First-principles data

## Li2CdNiF6 (space group R3)
r2SCAN+U results
electron effective mass: 0.59 electron masses

## PtCoPr₂O₆ (space group No. 14)
r2SCAN+U results
electrons per atom (filled shells, O 2p): 4.9
band centre from the valence band top (filled shells, O 2p): -3.19 eV

## LaAg₃(CN)₆·3H₂O (space group No. 193)
r2SCAN+rVV10 results
hole mass (in the ab plane): 1.4 m_e
hole mass (along c): 12 m_e

## Pd₃Sr₂Sb₂ (space group No. 12)
r2SCAN results
mean Bader charge (Sr): 1.38 e
mean Bader charge (Pd): -0.64 e
mean Bader charge (Sb): -0.42 e

## Y₇Ca (space group No. 225)
r2SCAN results
bulk modulus: 36 GPa

## InPd₈Fe₂ (space group No. 12)
r2SCAN results
shear modulus: 53.3 GPa
Young's modulus: 145 GPa
Poisson ratio: 0.36
density: 10.9 g/cm³
hydrostatic bulk modulus: 169 GPa
universal anisotropy index: 1.0

## Ba7AgSb2O2 (space group I4/mmm)
r2SCAN+rVV10 results
formation energy: -1.5 eV per atom

## AlZn₂Sr₄Si₅ (space group No. 187)
r2SCAN results
states at the Fermi level: 0.35 per eV per atom